{"compound": "Cu₃VTe₂Se₂", "space_group": "Cmm2", "system": "(021)-oriented surface, outermost layer V, subsurface Se, from the bulk band edges", "method": "HSE06 hybrid DFT", "electron affinity [eV]": 3.0}
{"compound": "Mn₂Fe₂₁B₆", "space_group": "Fm-3m", "system": "(111)-oriented surface, outermost layer 3 Fe, subsurface 3 Fe and 3 B", "method": "r2SCAN meta-GGA", "work function [eV]": 4.2}
{"compound": "YCuS₂", "space_group": "Pnma", "system": "N-for-S substitution (NS), 4c position, (x, y, z) = (0.3, 0.25, 0.26), growth chemical potentials minimizing the defect's E_form", "method": "r2SCAN with HSE06 band edges", "remark": "further charges may be stable", "formation energy with Fermi level in mid gap [eV]": 1.84}
{"compound": "CsMnF₄", "space_group": "P4/n", "system": "(110)-oriented surface, outermost layer F, subsurface CsMnF₂, from the bulk band edges", "method": "HSE06 hybrid DFT", "ionization energy [eV]": 7.2}
{"compound": "CaZrV₂O₈", "space_group": "I-4m2", "system": "Li-for-Ca substitution (Li_Ca)", "method": "r2SCAN with HSE06 band edges", "emission width at 300 K (electron capture at charge 0) [eV]": 0.61}
{"compound": "In₂Te₃", "space_group": "I4₁md", "system": "Zn-for-In substitution (ZnIn)", "method": "r2SCAN+rVV10 with HSE06 band edges", "remark": "further charges may be stable", "zero phonon line (electron capture at charge 0) [eV]": 1.51, "relaxation energy (electron capture at charge 0) [eV]": 0.43, "mean phonon energy (electron capture at charge 0) [meV]": 13, "lower bound on the Huang Rhys factor (electron capture at charge 0)": 32.8, "classical barrier to nonradiative capture (electron capture at charge 0) [eV]": 0.69, "emission peak if radiative (electron capture at charge 0) [eV]": 1.08}
{"compound": "SrCaZn₂F₈", "space_group": "I-4", "system": "(001)-oriented surface, outermost layer 2 F, subsurface CaZn, from the bulk band edges", "method": "HSE06 hybrid DFT", "electron affinity [eV]": 2.5}
{"compound": "Y₅Si₃C", "space_group": "P6₃/mcm", "system": "(10-10)-oriented surface, outermost layer Si, subsurface Y", "method": "r2SCAN meta-GGA", "work function [eV]": 4.8}
{"compound": "Bi₄(P₂Se₆)₃", "space_group": "P-1", "system": "self-trapped hole (STH)", "method": "r2SCAN+rVV10", "trapping energy [eV]": 0.11, "level above valence band [eV]": 0.53, "distortion energy [eV]": 0.42}
{"compound": "Y₅Ir₃", "space_group": "P4/ncc", "system": "(110)-oriented surface, outermost layer a half layer of Y, subsurface Y₂Ir₂", "method": "r2SCAN meta-GGA", "work function [eV]": 3.1}
{"compound": "Al2O3", "system": "In migration by the interstitial mechanism, corundum, charge +1", "method": "RPA+ on r2SCAN's orbitals", "remark": "this method missed its lab check", "migration barrier (along [0 0 1]) [eV]": 1.67}
{"compound": "Ag₃ThBr₈", "space_group": "R-3m", "method": "r2SCAN+rVV10", "layer net moment [μB per formula unit]": 1, "layer thickness between outermost nuclei [Å]": 3.44, "layer strain when freed [%]": 0.0, "layer spacing in the crystal [Å]": 6.34, "shortest contact between layers [Å]": 3.76}